Computed values

According to SCAN, Al<sub>3</sub>AsSb<sub>2</sub> (Cm) has a mean electron mass of 0.12 electron masses.
At the PBEsol level, In2Ga4ScAlSe12 (P1) (+1.5% biaxial strain in the (010) plane, other dimensions held) shows a mean electron mass of 0.18 electron masses.
At the PBE level, Ga<sub>2</sub>In<sub>3</sub>P<sub>4</sub>As (R3m) shows a mean electron mass of 0.03 electron masses.
At the LDA+SOC level, H<sub>2</sub>S (P4<sub>2</sub>nm) shows a mean electron mass of 0.35 electron masses.
At the rev-vdW-DF2 level, NbOCl<sub>3</sub> (P-42<sub>1</sub>m) (+3.6% axial strain in the [100] direction) (remark: doubtful: the result may have an error that comes from the set-up or the analysis) shows a mean electron mass of 4.49 electron masses.
At the r2SCAN level, AlTlPAs (Pmm2) shows a mean electron mass of 0.05 electron masses.
According to r2SCAN, GaAlAsP (Pmm2) ((010) in-plane biaxial strain of -2.4%) has a mean electron mass of 0.34 electron masses.
At the WC level, Al<sub>2</sub>GaInO<sub>6</sub> (R3) (pressure: 2.5 GPa) shows a mean electron mass of 0.29 electron masses.
According to PBE, Na2H4NiSe2O10 (P-1) (-2% biaxial strain in the (100) plane) (remark: doubtful: the differences between the cells may be largely numerical noise or rounding) has a mean electron mass of 4.15 electron masses.
At the PBE level, VNbO<sub>5</sub> (Cm) (pressure: 4 GPa) shows a mean electron mass of 1.36 electron masses.
At the mBJ level, In<sub>2</sub>GeSiO<sub>7</sub> (Cm) shows a mean electron mass of 0.40 electron masses.
At the r2SCAN level, Ba<sub>2</sub>Sb<sub>2</sub>O<sub>5</sub> (P2<sub>1</sub>/c) ((001) in-plane biaxial strain of +2%) shows a mean electron mass of 0.56 electron masses.
At the PBE level, Hf3Si3N8 (R3) (+0.75% uniaxial strain along [0001]) shows a mean electron mass of 0.91 electron masses.
According to RPBE, NbTa<sub>3</sub>O<sub>10</sub> (Cm) ((100) in-plane biaxial strain of -0.75%) (remark: doubtful) has a mean electron mass of 0.56 electron masses.
According to PBEsol, Ba2ZrTiO6 (Pmm2) (-0.75% uniaxial strain along [001]) has a mean electron mass of 1.42 electron masses.
According to PBE+D3, Sn<sub>3</sub>N<sub>4</sub> (I-43d) (remark: doubtful: the gap is so narrow that the bands may be inverted) has a mean electron mass of 0.13 electron masses.
At the PBE level, TiSiO<sub>4</sub> (I4<sub>1</sub>md) ((100) in-plane biaxial strain of -1.5%) shows a mean electron mass of 1.90 electron masses.
At the PBEsol level, ZnCdSSe (P3m1) ((0001) in-plane biaxial strain of +1.5%) shows a mean electron mass of 0.10 electron masses.
At the PBE level, Lu<sub>2</sub>BeP<sub>2</sub>S (P-6m2) shows a mean electron mass of 0.56 electron masses.
At the rev-vdW-DF2 level, PbZrBa<sub>2</sub>O<sub>6</sub> (I4/m) shows a mean electron mass of 0.36 electron masses.
According to LDA, 4H-SiC ((0001) in-plane biaxial strain of -2.4%) has a mean electron mass of 0.35 electron masses. Experiment gives unstrained SiC (4H, P63mc) an electron mass of 0.36 m_e (conductivity).
At the AM05 level, TiSn<sub>2</sub>Pb<sub>3</sub>O<sub>9</sub> (Pm) ((001) in-plane biaxial strain of +0.8%) shows a mean electron mass of 0.44 electron masses.
According to rVV10+U, SnZrSrBaO<sub>6</sub> (Pmmm) (remark: doubtful) has a mean electron mass of 0.40 electron masses.
At the PBEsol level, PbSrTl<sub>2</sub>I<sub>6</sub> (C2/m) ((001) in-plane biaxial strain of -1.5%) shows a mean electron mass of 0.31 electron masses.